At the r²SCAN level, the polar Pca2₁ phase of Hf0.75Zr0.25O2 with 6.25 cat.% Gd and compensating vacancies on 1.56% of O sites (σ = 0, Hf23Zr7Gd2O63 SQS (one configuration), homogeneous P reversal through Pbcm, O anions traversing the metal planes) (remark: the same calculation in r2SCAN+rVV10 missed its lab check; real films switch at far lower fields) shows an intrinsic coercive field from the maximum slope of the switching path, forward of 18.6 MV/cm and an ideal coercive field from the steepest point of the switching energy profile, backward of 17.9 MV/cm.